Calculated properties

We ran r2SCAN+D3(BJ) on Cu_{Rh} in Mg3TiRh4 in P4/mmm (1 out of 16) and found that its energy of substitution is 0.9 eV.